Computed values

formula, system, theory, remark, 0/-2 CTL referenced to the 4H-SiC VBM [eV], EC − E(0/-2) for 4H-SiC [eV], "E(0/-2) − EV, with EV of amorphous SiO2 [eV]", E_CBM(a-SiO2) − ε(0/-2) [eV]
interstitial C near the interface of SiO2 on 4H-SiC(11-20), "0.7 Å into the 4H-SiC from interface 2, bonded to 1 C + 3 Si at charge +2, bonded to 1 C + 3 Si at charge -2", HSE06 hybrid DFT, one site in one model; includes a wider rearrangement of the stack; the defect moves or rebonds away from this site; not converged with the cell's size; this method missed its lab check, 2.49, 0.64, 4.60, 2.87